{"formula": "monoclinic Ca₂Rh₂In₇Sn", "sg": "Cm, no. 8", "case": "well-separated dopants", "xc": "HSE12s", "remark": "doubtful: it includes the strain energy of another functional's geometry", "defect–defect interaction energy (negative if attractive) [eV]": 0.145}